1. RbAgYBr6 in C2: r2SCAN+rVV10 electron effective mass m* 11.00 m0
2. ThHfN2Te in P21/m: DFT-r2SCAN electron effective mass m* 0.89 m0
3. Cs5GaBr6 in C2/m: r2SCAN+rVV10 electron effective mass m* 2.00 m0
4. K4Mg3F10 in I4/mmm: DFT-r2SCAN electron effective mass m* 0.74 m0
5. LaPa3N6 in P21/m: DFT-r2SCAN electron effective mass m* 1.20 m0
6. K3LuSi2O7 in P63/mmc: DFT-r2SCAN electron effective mass m* 0.61 m0
7. beta-Zn3As2O6: DFT-r2SCAN electron effective mass m* 1.70 m0
8. Ba(OH)Br·4H2O in P-1: r2SCAN+rVV10 electron effective mass m* 0.49 m0
9. K3AgU3S8 in R-3m: r2SCAN+rVV10 electron effective mass m* 4.80 m0
10. RbPaO2S in P4mm: DFT-r2SCAN electron effective mass m* 9.80 m0
11. AgCuSbO4 in Imma: DFT-r2SCAN electron effective mass m* 0.30 m0
12. NdHo3S6 in P21/m: DFT-r2SCAN electron effective mass m* 0.72 m0